First-principles data

Crystal & Case & Method & Remark & Oxygen-17 quadrupolar coupling C_Q [MHz] \\
\hline
amorphous InGaZnO4 & O atom (bonded to 2 In, 1 Ga and 1 Zn at 1.85 to 2.24 Å), defect-free, quenched sample 6 & HSE06 on r2SCAN geometries & such values missed their lab check; a learned potential made the glass & 3.92 \\